Benchmark for La4Ge3S12 (R3c)

Density
- calculated, r²SCAN+rVV10: 4.34 g/cm³
- calculated, r²SCAN: 4.26 g/cm³
- lab: 4.36 g/cm³ (rhombohedral, hexagonal axes, calculated from X-ray cell)
- lab: 4.372 g/cm³ (rhombohedral, single crystal, 200 K, X-ray density)